1. LiMgBO3 in P-1: optPBE-vdW (remark: doubtful: it includes the strain energy of another functional's geometry) formation energy -2.73 eV per atom
2. Sr$_{2}$BiF$_{2}$ in I4/mmm, No. 139: DFT-PBEsol formation energy -2.73 eV per atom
3. Ba$_{2}$LuAgO$_{4}$ in P4/mmm, No. 123: MACE-MPA-0+D3(BJ) (machine-learned potential) formation energy -2.64 eV per atom
4. CdZn2O3 in P63mc: r2SCAN+D4 (remark: doubtful: it includes the strain energy of another functional's geometry) formation energy -1.47 eV per atom